Calculations on 1T-TaSe2 (-1.5% (0001) biaxial strain) with r2SCAN+rVV10 yield a lowest zone-center optical phonon frequency (negative if imaginary) of 151.1 cm⁻¹.
With DFT-PBE, we obtain for Al8P7As in Pmm2 a lowest zone-center optical phonon frequency (negative if imaginary) of 85.44 cm⁻¹.
With DFT-PBEsol, we obtain for TiCu in #187 a lowest zone-center optical phonon frequency (negative if imaginary) of 121.5 cm⁻¹.
With MACE-MPA-0 (machine-learned potential), we obtain for RbInSiO4 in #173 a lowest zone-center optical phonon frequency (negative if imaginary) of -27.92 cm⁻¹.
Calculations on anhydrite (CaSO4) (+1% (100) biaxial strain) with DFT-PBEsol yield a lowest zone-center optical phonon frequency (negative if imaginary) of 64.27 cm⁻¹, a mean clamped-ion dielectric constant of 2.725 and an isotropically averaged refractive index n(λ → ∞) of 1.651. Experimentally, unstrained CaSO4 (anhydrite, Cmcm) has an electronic permittivity of 2.5 (polycrystal, at optical frequencies) and a refractive index of 1.587 (single crystal, at 589 nm, mean of principal indices).
With MACE-MPA-0 (machine-learned potential), we obtain for Si3Sn in P-4m2 (-0.8% biaxial strain in the (001) plane) a lowest zone-center optical phonon frequency (negative if imaginary) of 108.5 cm⁻¹.
With MACE-MPA-0+D3(BJ) (machine-learned potential), we obtain for Cs2MgS2O6 in #166 a lowest zone-center optical phonon frequency (negative if imaginary) of 86.36 cm⁻¹.
With MACE-MPA-0 (machine-learned potential), we obtain for Zn2LaSbO6 in #148 a lowest zone-center optical phonon frequency (negative if imaginary) of 77.23 cm⁻¹.
With PET-OMat-S (machine-learned potential), we obtain for SrPtSb in #187 (+0.75% (0001) biaxial strain) a lowest zone-center optical phonon frequency (negative if imaginary) of 48.01 cm⁻¹.
With DFT-r2SCAN, we obtain for FeB2 in #62 (-2% (010) biaxial strain) a lowest zone-center optical phonon frequency (negative if imaginary) of 255.0 cm⁻¹.
With PET-OMat-S (machine-learned potential), we obtain for InB3Sb4 in R3m a lowest zone-center optical phonon frequency (negative if imaginary) of 27.89 cm⁻¹.
Calculations on YSc2InN4 in #139 (+1.5% [100] uniaxial strain) with DFT-PBEsol yield a lowest zone-center optical phonon frequency (negative if imaginary) of 91.79 cm⁻¹.
With MEAM (force field), we obtain for 9R Li in #166 (+2% [0001] uniaxial strain) a lowest zone-center optical phonon frequency (negative if imaginary) of 98.54 cm⁻¹.
With PET-OMat-S (machine-learned potential), we obtain for NiAsTe in Immm (remark: doubtful: it relaxed to a cell whose proportions differ from the given one's by over 8%) a lowest zone-center optical phonon frequency (negative if imaginary) of -99.25 cm⁻¹.
With DFT (LDA), we obtain for Si3Ge2Sn in #156 (+0.5% (0001) biaxial strain) a lowest zone-center optical phonon frequency (negative if imaginary) of 59.42 cm⁻¹.
With DFT-PBE, we obtain for tetragonal SiS2 a lowest zone-center optical phonon frequency (negative if imaginary) of 115.2 cm⁻¹.
With SevenNet-0 (machine-learned potential), we obtain for Mg4CdZnO6 in #164 a lowest zone-center optical phonon frequency (negative if imaginary) of 68.64 cm⁻¹.
With DFT-PBEsol, we obtain for CoSe in #194 (under uniaxial strain of -3.6% in the [0001] direction, other dimensions fixed) a lowest zone-center optical phonon frequency (negative if imaginary) of 74.30 cm⁻¹.
With PET-OMAD-S (machine-learned potential), we obtain for ScZnAlO4 in #160 (+1% (0001) biaxial strain) a lowest zone-center optical phonon frequency (negative if imaginary) of 106.3 cm⁻¹.
Calculations on ceria (CeO2) with DFT-PBEsol yield a lowest zone-center optical phonon frequency (negative if imaginary) of 279.8 cm⁻¹, a mean clamped-ion dielectric constant of 7.821, an isotropically averaged refractive index n(λ → ∞) of 2.797 and an optical anisotropy Δn (n_e − n_o) of 0.000. Experimentally, it has an electronic permittivity of 5.31 (fluorite) and a refractive index of 2.2 (fluorite, infrared).
Calculations on fluorite-type CoSi2 in #225 with PET-MAD-S 1.6 (machine-learned potential) yield a lowest zone-center optical phonon frequency (negative if imaginary) of 301.6 cm⁻¹.
With PET-OMAD-S (machine-learned potential), we obtain for ScYN2 in #12 a lowest zone-center optical phonon frequency (negative if imaginary) of 135.6 cm⁻¹.
Calculations on ZrN in #194 (-0.5% [0001] uniaxial strain) with DFT-PBEsol yield a lowest zone-center optical phonon frequency (negative if imaginary) of 127.3 cm⁻¹.
Calculations on GeSi5N8 in #6 with DFT-r2SCAN yield a lowest zone-center optical phonon frequency (negative if imaginary) of 161.0 cm⁻¹, a mean clamped-ion dielectric constant of 4.117 and an isotropically averaged refractive index n(λ → ∞) of 2.029.